Simulation summary

Q: What does r²SCAN give for a neutral In vacancy (next to 3 Ag and 6 In) in Au3Ag3In2 in P3m1 (32-atom cell, from the pure elements)?
A: The defect formation enthalpy ΔHf is -0.3 eV.

Task: estimate the DFT-LDA result for Ca₅Ba₄Se₃Te₆ in C2.
Answer: direction-averaged hole mass mh (harmonic mean) 0.360 m0 and mixing energy relative to Ca₃SeTe₂ and Ba₃SeTe₂ in the P3̄m1 structure 51.49 meV per atom

Task: estimate the DFT-LDA result for the neutral point defect Kᵢ in Na₂KSbCl₆ in R3 (30 atoms per supercell).
Answer: M_tot per cell 1 μB and maximum atom-resolved spin moment 0.316 μB

Q: What does r²SCAN give for the (11-20) surface of AuSn2Sb in R-3m (8.4 Å film)?
A: The work function Φ is 4.5 eV.

Task: estimate the HSE result for the point defect Bi_Ti (site 2 of 3) in CrTi₂N₃ in C2/m (25% Bi substitution).
Answer: M_tot per cell 5.349 μB and maximum atom-resolved spin moment 2.600 μB

Task: estimate the PBEsol+DMFT result for the Cu₃FeZr₄ (110) surface in P4/mmm (film thickness 6.8 Å).
Answer: highest long-lived on-site d-electron moment in the paramagnetic (PM) phase 0.230 μB, maximum equal-time d-shell moment 1.776 μB and mass enhancement m*/m 1.034

Task: estimate the r²SCAN result for Eu substituting for Sr in SrCu4Sn2 in I4/mcm (1 in 4).
Answer: D(E) averaged from about 0.4 eV below to about 0.4 eV above EF 0.454 states/eV per atom, electron spin polarization in an energy window around EF 40.79 %, M_tot per cell 6.944 μB and maximum atom-resolved spin moment 6.518 μB

Q: What does HISS give for the YSr₂SbO₆ (112̄0) surface in R3̄ (film thickness 5.9 Å)?
A: The theoretical min. direct gap is 4.711 eV.

Q: What does optB88-vdW give for the point defect Sb_Pb (next to 2 S and 4 Se) in Pb₅SSe₄ in I4/m (sublattice concentration 1/15) (remark: doubtful: it includes the strain energy of another functional's geometry)?
A: The substitution energy E_sub is 1.6 eV.

Q: What does PBEsol+DMFT give for Ru₂LiNaO₄ in Fdd2?
A: The theoretical electronic band gap is 0.0 eV.

Task: estimate the r2SCAN+D3(BJ)-ATM result for the point defect Bi_Sn in antiperovskite SnCa₃O (12.5% Bi substitution) (remark: doubtful).
Answer: M_tot per cell 0.497 μB and maximum atom-resolved spin moment 0.009 μB

Q: What does r2SCAN+SOC give for the CuYP (112̄0) surface in P6̄m2 (film thickness 9.7 Å)?
A: The work function Φ is 3.7 eV.

Q: What does GGA-PBEsol give for Co₅Rh₂Ir in I4/mmm?
A: The cell volume per atom is 12 Å³/atom.

Task: estimate the r2SCAN+rVV10 result for the Pd₇Fe₅ (100) surface in C2/m (film thickness 13.2 Å).
Answer: D(E) averaged from about 0.2 eV below to about 0.2 eV above EF 0.680 states/eV per atom, electron spin polarization in an energy window around EF -59.44 % and maximum atom-resolved spin moment 3.470 μB

Task: estimate the HSE result for Rh₆MgSiAs₃ in P6̄m2.
Answer: enthalpy of formation -0.9 eV atom⁻¹

Q: What does GGA-PBEsol give for La4Cu4As3P in Imm2?
A: The enthalpy of formation is -1.0 eV atom⁻¹.

Q: What does GGA-PBEsol give for SrPd2Sb in Pnma?
A: The D(E) averaged from about 0.4 eV below to about 0.4 eV above EF is 0.329 states/eV per atom, the G_Hill is 28.42 GPa, the VRH-averaged elastic modulus E is 76.66 GPa, the Poisson's ratio from the Hill-averaged bulk and shear moduli is 0.349, the longitudinal acoustic velocity (polycrystalline average) is 3.906 km/s and the polycrystalline transverse sound velocity is 1.883 km/s.

Q: What does HSE give for the In₃AuSr₃Ge₂ (101̄0) surface in P6̄2m (film thickness 19.6 Å)?
A: The work function Φ is 2.8 eV.

Task: estimate the AM05 result for W2Ru3Ir3 in P-6m2.
Answer: D(E) averaged from about 0.4 eV below to about 0.4 eV above EF 0.592 states/eV per atom

Task: estimate the HSE result for Ca4BiTe2Br in Cccm (remark: doubtful).
Answer: conduction-band effective mass 0.33 m0

Task: estimate the r²SCAN result for the neutral point defect Cuᵢ in SnGe₁₄Si in R3m (48 atoms per supercell).
Answer: largest displacement of a host atom 0.104 Å

Task: estimate the MACE-MPA-0 (machine-learned potential) result for the Mo₃W₄ (001) surface in C2/m (film thickness 5.2 Å).
Answer: surface energy γ 3.7 J m-2

Task: estimate the mTASK result for Rb2ScAgF6 in R-3.
Answer: theoretical widest gap in the density of states around EF 5.837 eV and theoretical gap between the highest occupied and lowest unoccupied levels 5.837 eV

Task: estimate the r²SCAN result for the InAgRbCl₆ (100) surface in C2 (film thickness 3.5 Å).
Answer: theoretical electronic band gap 0.0 eV

Q: What does MACE-MPA-0 (machine-learned potential) give for a neutral Y vacancy (next to 1 Ge, 2 S and 3 Se) in Y6Ge2Se3S in P-1 (36-atom cell, from the pure elements)?
A: The defect formation enthalpy ΔHf is 2.2 eV.

Task: estimate the MACE-MPA-0+D3(BJ) (machine-learned potential) result for GeBiTe₃ in P3̄1m.
Answer: incompressibility 33 GPa

Q: What does PET-MAD-S 1.6 (machine-learned potential) give for the point defect Si_Ge (site 8 of 9) in Ge₉C in R3m (sublattice concentration 1/36)?
A: The substitution energy E_sub is -0.4 eV.

Task: estimate the OFR2 result for the point defect Sc_Zr in ZrBaO₃ in Imma (sublattice concentration 1/8) (remark: doubtful: the moment doesn't fit the electron count, so bands are partly filled on this k-mesh).
Answer: M_tot per cell 0.768 μB and maximum atom-resolved spin moment 0.060 μB

Task: estimate the TM result for the AlIrLa (101̄0) surface in P6̄2m (film thickness 6.1 Å) (remark: doubtful: it includes the strain energy of another functional's geometry).
Answer: surface energy γ 1.4 J m-2

Q: What does GGA-PBEsol give for Zr3Nb3Au2 in R32?
A: The enthalpy of formation is -0.3 eV atom⁻¹.

Task: estimate the GGA-PBEsol result for the Pt₃YP (100) surface in I4mm (film thickness 7.9 Å).
Answer: work function Φ 4.2 eV

Q: What does r²SCAN give for Si₄CSn₂Ge in P4̄m2?
A: The D(E) averaged from about 0.4 eV below to about 0.4 eV above EF is 0.205 states/eV per atom and the mixing energy relative to Si₄CGe₃ and Si₄CSn₃ in the P4̄m2 structure is 29.96 meV per atom.